First-principles data

| formula | system | method | remark | solute segregation energy to the lowest-energy site from a substitutional site in bulk Ru (negative if bound) [eV] |
|---|---|---|---|---|
| Mn at the Σ13 (31-40)[0001] symmetric tilt grain boundary in hcp Ru | one solute atom per 0.83 nm² | RPBE | the same calculation in r2SCAN missed its lab check | -0.29 |